First-principles data

We ran HSE06+D3(BJ) on Bi3SbSe2Te4 in R3m (+1.5% uniaxial strain along [1-100]) and found that its average volume per atom is 30.2 Å^3/atom.
We ran DFT-LDA on MgHgF4 in P4/mmm and found that its formation energy per atom is -2.57 eV atom⁻¹.
When MnCoPtNi in Pmmm (biaxially strained by +1.5% in the (001) plane, cell otherwise fixed) is calculated with MACE-MPA-0 (machine-learned potential) (remark: without LO-TO splitting), the highest phonon wavenumber at q = 0 (without LO–TO splitting) is 234 cm⁻¹.
When Na4AuIBrCl in P2/m (-0.8% uniaxial deformation along [001]) is calculated with DFT-LDA, the strain energy is 0.119 meV per atom and the uniaxial tensile stress (negative in compression) is -0.195 GPa.
When B2 CoFe is calculated with HSE06 hybrid DFT, the formation energy per atom is -0.45 eV atom⁻¹.
We ran r2SCAN meta-GGA on MgZn3S4 in P-4m2 (remark: without LO-TO splitting) and found that its highest phonon wavenumber at q = 0 (without LO–TO splitting) is 404 cm⁻¹.
We ran DFT (PBEsol) on Ba2CuO2I in R-3m and found that its long-wavelength refractive index n_∞ averaged over polarisation directions is 2.052 and its birefringence (n_e − n_o) is -0.043.
When Ca2GeI6 in R-3m is calculated with DFT-LDA, the formation energy per atom is -1.55 eV atom⁻¹.
When H5NCl2 in Imm2 (pressurized to 2 GPa) is calculated with DFT-LDA (remark: without LO-TO splitting), the highest phonon wavenumber at q = 0 (without LO–TO splitting) is 3088 cm⁻¹.
When ZrSnPtSe6 in Cm is calculated with rVV10, the formation energy per atom is -0.63 eV atom⁻¹.
When Ba2Cu3AgO4 in C2/m (pressurized to 4.5 GPa) is calculated with PET-OMat-S (machine-learned potential), the average volume per atom is 16.5 Å^3/atom.
We ran DD-PBE0 on AlBNP in P3m1 (-3% uniaxial deformation along [1-100]) and found that its computed direct band gap is 2.024 eV.
When AgAuSe2 in C2/m is calculated with r2SCAN meta-GGA, the formation energy per atom is -0.14 eV atom⁻¹.
We ran MS-B86bl on Ti2LiAl3 in Cmmm (remark: doubtful: it includes the strain energy of another functional's geometry) and found that its formation energy per atom is -0.30 eV atom⁻¹.
We ran HSE06 hybrid DFT on HfZrSn in I4mm and found that its computed band gap is 0.00 eV.
When SrLaSbS in R3m is calculated with DFT (PBEsol) (remark: without LO-TO splitting), the highest phonon wavenumber at q = 0 (without LO–TO splitting) is 185 cm⁻¹.